At the RPBE level, Bi at the Σ13 (431)[-111] symmetric tilt grain boundary in fcc Cu (one solute atom per 0.98 nm²) (remark: the same calculation in r2SCAN missed its lab check) shows a segregation energy at the most stable site, relative to a substitutional site in bulk Cu (negative = favorable segregation) of -1.27 eV.